Computed values

In6Ga2TeSe7, Hg substituting for In (site 3 of 6) in a sheet, 1 out of 12 by PBEsol => E_vac − E_CBM 5.53 eV
orthorhombic MgAg2TeSe4 in Imma, In substituting for Mg, 1 out of 4 by LDA (remark: doubtful: it includes the strain energy of another functional's geometry) => substitution energy 1.02 eV
monoclinic Ti4CoPt3Si4 in Pm, Pd substituting for Pt (site 2 of 3), 1 out of 6 by r²SCAN => D(E) averaged from about 0.4 eV below to about 0.4 eV above EF 0.538 states/eV per atom
tetragonal TaCuGe2 in P4/nmm by rev-vdW-DF2 => D(E) averaged from about 0.4 eV below to about 0.4 eV above EF 0.267 states/eV per atom
cubic Pd3In7 in Im-3m, Sb substituting for Pd, 1 out of 12 by r2SCAN+D3(BJ)-ATM+SOC (remark: doubtful: it includes the strain energy of another functional's geometry) => substitution energy 2.61 eV
tetragonal CoAl5 in I4/mcm, neutral Al antisite on the Co site, 24-atom host supercell by BLYP => D(E) averaged from about 0.4 eV below to about 0.4 eV above EF 0.337 states/eV per atom
triclinic Sr2CaPt6PdB2 in P-1 by r²SCAN => D(E) averaged from about 0.4 eV below to about 0.4 eV above EF 0.226 states/eV per atom
monoclinic Ag2Cu3Al in P2/m by MACE-MPA-0 (machine-learned potential) (remark: without LO-TO splitting) => top zone-centre optical mode 288 cm⁻¹
Zr4Ga2BC in P2/m by HSE06 => calculated band-gap energy 0.00 eV
tetragonal LaZnSi in I4_1md, (110) slab, thickness t = 4.5 Å by AM05 (remark: doubtful: it includes the strain energy of another functional's geometry) => surface formation energy 1.31 J/m^2
tetragonal BeHgS2 in I-42d, (110) slab, thickness t = 7.7 Å by MACE-MPA-0+D3(BJ) (machine-learned potential) => surface formation energy 0.61 J/m^2
MgPt2 in I41/amd, neutral Pt vacancy (next to 6 Mg and 6 Pt), 24-atom cell by r2SCAN+SOC => D(E) averaged from about 0.4 eV below to about 0.4 eV above EF 0.501 states/eV per atom
orthorhombic Sc4HfTiO10 in Amm2 by HSE06 => calculated band-gap energy 4.92 eV
orthorhombic RuInPb in Imma by PET-OMAD-S (machine-learned potential) => B0 101 GPa
monoclinic SnGe3 in C2/m by HSE06 => calculated electronic gap between occupied and empty levels 0.172 eV
Cu2HgGeS3Te in Cm, P substituting for Te, 1 in 4 by PBEsol => calculated electronic gap between occupied and empty levels 0.000 eV
trigonal AgCu3Al2 in P3m1 by r²SCAN => D(E) averaged from about 0.4 eV below to about 0.4 eV above EF 0.281 states/eV per atom
BaMoO3 in R-3m by OFR2 => D(E) averaged from about 0.4 eV below to about 0.4 eV above EF 0.406 states/eV per atom
ScZr2Zn6, thin film exposing the (10-10) face, ~13 Å thick ({11-20} of the parent hexagonal lattice), outermost Zn replaced by Mg by PBEsol => E_vac − EF 3.92 eV
Sn5Ge5Si2 in Pm, In substituting for Ge (next to 1 Ge and 3 Sn), 1 in 10 by r²SCAN => lattice parameter a 7.435 angstrom, unit-cell parameter b 4.251 angstrom, c lattice constant 10.51 angstrom, average distance from the impurity site to the 4 nearest atoms 2.712 angstrom, change in cell volume per atom 1.704 %
orthorhombic Rb2PdCl3I in Amm2 by rVV10 (remark: doubtful: it includes the strain energy of another functional's geometry) => heat of formation -1.47 eV atom⁻¹
rhombohedral MgZnIn4O8 in R3m, neutral O vacancy (next to 2 In, 1 Mg and 1 Zn), 28-atom host supercell by HSE06 => average outward relaxation of the first-neighbor shell around the defect 0.040 angstrom, maximum atomic displacement in the host lattice 0.249 angstrom
trigonal LiRhSe2 in P-3m1, (10-10) slab, thickness t = 13.0 Å by PBEsol => surface formation energy 0.84 J/m^2
rhombohedral Ba2Sr2Ca3 in R-3m by optB88-vdW => D(E) averaged from about 0.4 eV below to about 0.4 eV above EF 1.385 states/eV per atom
rhombohedral In6GaAlP8 in R3m, neutral In vacancy (site 5 of 6), 48-atom simulation cell, with respect to the elemental phases by r2SCAN+D3(BJ)-ATM => formation enthalpy 4.70 eV
monoclinic WPO5 in C2/c, Se substituting for O (site 3 of 3), 1 out of 20 by r²SCAN => substitution energy 3.98 eV
orthorhombic SrLaCo in Cmcm, (100) slab, thickness t = 7.8 Å by r²SCAN => calculated band-gap energy 0.00 eV
orthorhombic BaPt2As in Fddd by HSE06 => D(E) averaged from about 0.4 eV below to about 0.4 eV above EF 0.263 states/eV per atom
trigonal PtSeTe in P-3m1, Bi substituting for Te, 25% Bi doping by rev-vdW-DF2 => D(E) averaged from about 0.4 eV below to about 0.4 eV above EF 0.379 states/eV per atom
Hf4CN3 in P-3m1, (11-20) surface, 7.9 Å film by HSE06 => E_vac − EF 3.87 eV
trigonal CsNaPH in P3m1, (11-20) slab, thickness t = 10.2 Å by HISS => IP 3.33 eV
monoclinic MgCd2Zn2O5 in Cm, neutral Mg interstitial, 30-atom simulation cell, with respect to the elemental phases by HSE06 (remark: doubtful: it includes the strain energy of another functional's geometry) => formation enthalpy 0.26 eV